Within DFT-r2SCAN, an In atom (with a share of the trapped electrons; neighbours O at 2.14, 2.26, 2.31 and 2.35 Å; nearest metal In at 3.37 Å; 4.13 Å from the defect) at interstitial H (charge -1; as a hydroxyl; nearest metals Zn at 2.3 Å, In at 2.6 Å, In at 2.6 Å, Zn at 2.9 Å and In at 3.0 Å) in amorphous In-Ga-Zn oxide (In:Ga:Zn = 4:1:1) (remark: a learned potential made the glass; it may ionize in a larger cell; metals trap two of the electrons, and in HSE06 such forms are almost never as stable as charge +1) is found to have a Δn$_s$ in the atomic sphere relative to the same atom without the defect of 0.18. Within DFT-r2SCAN, iron at the [1$\bar{1}$0] tilt Σ3 (112) symmetric coincidence-site-lattice grain boundary in BCC Mo (solute swapped for a Mo atom 1.4 Å from the plane of the boundary, one per 0.73 nm² of boundary area) (remark: this method missed its lab check) is found to have an energy change on moving the solute from a substitutional site in bulk Mo to the segregation site of -0.13 eV.